DFT results

We ran r2SCAN on neutral Ti$_{\mathrm{Ga}}$ in Ti$_3$Ir$_2$Ga$_3$ in P$\bar{6}$2m, No. 189 (supercell of 24 atoms) and found that its mean outward shift of the defect site's first shell of neighbours is 0.005 Å and its largest shift of a host atom is 0.085 Å. When neutral Ag$_{\mathrm{Pd}}$ in La$_3$Pd$_2$Ag in R$\bar{3}$c, No. 167 (supercell of 24 atoms) is calculated with r2SCAN, the mean outward shift of the defect site's first shell of neighbours is 0.089 Å and the largest shift of a host atom is 0.124 Å. When a neutral B vacancy (site 1 of 2) in Ba2YB2O6Cl in P21/m (48-atom cell) is calculated with r2SCAN, the mean outward shift of the defect site's first shell of neighbours is -0.043 Å and the largest shift of a host atom is 0.589 Å. We ran r2SCAN on neutral V$_{\mathrm{Ge}}$ (site 11 of 12) in SnGe$_{12}$Si$_3$ in P3m1, No. 156 (supercell of 64 atoms) and found that its mean outward shift of the defect site's first shell of neighbours is -0.255 Å and its largest shift of a host atom is 0.339 Å. When neutral V$_{\mathrm{Mo}}$ in Ti$_2$WMoTe$_8$ in P$\bar{6}$m2, No. 187 (supercell of 48 atoms) is calculated with r2SCAN+rVV10, the mean outward shift of the defect site's first shell of neighbours is -0.020 Å and the largest shift of a host atom is 0.046 Å. When neutral V$_{\mathrm{Al}}$ (site 2 of 4) in Ga$_3$Al$_4$As$_2$Sb$_5$ in P1, No. 1 (supercell of 28 atoms) is calculated with r2SCAN, the mean outward shift of the defect site's first shell of neighbours is -0.293 Å and the largest shift of a host atom is 0.366 Å. We ran r2SCAN on neutral V$_{\mathrm{Zn}}$ (4-fold site) in Zn$_2$HfO$_4$ in Imma, No. 74 (supercell of 28 atoms) and found that its mean outward shift of the defect site's first shell of neighbours is 0.160 Å and its largest shift of a host atom is 0.250 Å. When neutral V$_{\mathrm{Zr}}$ (6-fold site) in Zr$_3$Pd$_4$Ge$_2$Si$_2$ in C2/m, No. 12 (supercell of 33 atoms) is calculated with r2SCAN, the mean outward shift of the defect site's first shell of neighbours is -0.035 Å and the largest shift of a host atom is 0.057 Å.